First-principles data

Formula; Symmetry; System; Theory; Effective mass of electrons [m0]
Ga2InBiO6; #164; -; DFT (LDA); 0.24
scandium aluminate (ScAlO3); #12; (001) in-plane biaxial strain of +4.5%; DFT-PBEsol; 0.48